r²SCAN+U predicts that hexagonal MnO (space group P6$_3$/mmc) has an energy gain of the lowest magnetic state found (collinear or noncollinear) over the trial's own order of 0.0 meV per magnetic atom, a noncollinear stabilization energy with the crystal structure held fixed of 0.0 meV per magnetic atom, an energy gain of noncollinear order over the lowest collinear state of 0.0 meV per magnetic atom, an E(lowest coplanar or collinear) − E(noncoplanar) of 0.0 meV per magnetic atom, a ΔE = E(FM) − E(lowest order, noncollinear included) of 82 meV per magnetic atom and a μ₀M (noncollinearity allowed) of 0.00 T. r²SCAN+U gives triclinic Fe$_{21}$Ga$_7$O$_{40}$ (space group P1) a max. atomic moment of 4.00 μ_B, a saturation magnetization of 0.97 T and a lowest energy among non-FM spin configurations, referenced to FM of -90 meV per magnetic atom. DFT-r2SCAN predicts that CaNdNi6 (space group R3m) has a volume per atom of 14.5 Å³ per atom. DFT-r2SCAN gives cubic Y$_4$RuCd(110) surface (space group F$\bar{4}$3m) a γ$_{surf}$ of 1.14 J/m^2. DFT-r2SCAN gives orthorhombic RaMn$_2$N$_2$ (space group Pnma) a modulus of rigidity (G) of 36 GPa and a modulus of elasticity of 92 GPa. r²SCAN+rVV10 predicts that monoclinic MoSe$_3$ (space group P2$_1$) has a ρ of 5.90 g/cc and a cohesive energy of 4.07 eV per atom. DFT-r2SCAN gives monoclinic Sr$_2$CoSe$_4$ (space group Pc) a net spin moment of 0.11 μ_B/atom. DFT-r2SCAN gives monoclinic Li$_4$IrO$_4$ (space group P2/c) a ρ of 5.30 g/cc, an energy relative to competing phases of 121 meV atom⁻¹ and a cohesive energy of 4.34 eV per atom.